Calculated properties

At the DFT (r2SCAN) level, TiLi2O2F (space group P-3m1) shows a calculated electronic band gap of 0.0 eV.
According to r2SCAN+rVV10, the ZnK2SiTe4(201) surface (space group I-42m) has an E_surf of 0.4 J/m^2.
According to r2SCAN+rVV10, the Au2Se3O10(101) surface (space group Cmc21) (remark: may be polar) has an E_surf of 0.5 J/m^2.
According to hybrid DFT (HSE06), Sc2S5O13 (space group P-1) has a calculated minimum vertical gap between the valence and conduction bands of 3.34 eV.
According to DFT (r2SCAN), the (121) surface of PbCuO2 (space group Imma) has an E_surf of 0.6 J/m^2.
According to DFT (PBEsol), the (100) surface of rock-salt ScAs (space group Fm-3m) has a WF of 4.4 eV.
At the DFT (r2SCAN) level, the Ta2YN4(130) surface (space group Cmcm) shows a meta-GGA (r2SCAN) adsorption energy for *H of 0.097 eV.
According to hybrid DFT (HSE06), Zn2CdO3 (space group Cmc21) has a calculated minimum vertical gap between the valence and conduction bands of 1.87 eV and a calculated SOC-corrected band gap of 1.85 eV.
According to DFT (r2SCAN), InMgSc (space group P-62m) has a density ρ of 4.46 g/cm3, an energy relative to the most stable decomposition products of 20 meV atom⁻¹, a cohesive energy per atom of 3.08 eV/atom and a total density of states (TDOS) at EF of 0.17 per eV per atom.
At the DFT (r2SCAN) level, F in an interstitial position (F_{i}) in C54 TiSi2 shows a F–host binding energy for a single guest atom of 0.30 eV, an excess volume of the cell with one added F atom over the pristine cell of 15.2 Å^3 and a change in total magnetization of the cell upon insertion of one F atom of 0.00 μB.
According to DFT (r2SCAN), Ta2Sr2O7 (space group Cmc21) has a shear modulus of elasticity of 75 GPa and an E-modulus of 187 GPa.
According to DFT (r2SCAN), the Ga2Pd8Te(001) surface (space group P4/mmm) has an E_surf of 1.1 J/m^2.
At the DFT (r2SCAN) level, MnCu2Se4 (space group Imma) shows a bulk modulus K of 67 GPa.
At the band alignment in G0W0 (on r2SCAN's bands) level, the In2GeSe(110) surface (space group I-42d) shows an ionization energy (G0W0) of 5.53 eV, an EA (G0W0) of 5.13 eV, a height of the G0W0 conduction band minimum above the proton reduction level at pH 7 of -1.10 eV, a depth of the G₀W₀ valence band maximum below the water oxidation level at pH 7 of 0.27 eV and a limiting driving force for water splitting at pH 7 on the most stable surface (G0W0) of -1.10 eV.
According to DFT (r2SCAN), AuRh2Hf (space group P4/mmm) has a calculated electronic band gap of 0.0 eV.
At the DFT (PBEsol) level, CsIr2O6 (space group Fd-3m) (remark: with most of the surface rearranged) shows a weighted surface energy γ̄ (Wulff shape) of 0.915 J/m^2, a Wulff shape flatness of 1, a particle elongation (Gibbs–Wulff construction) of 1, a Wadell sphericity of the Wulff polyhedron of 0.96 and a formation energy at a particle size of 5 nm of -0.913 eV/atom.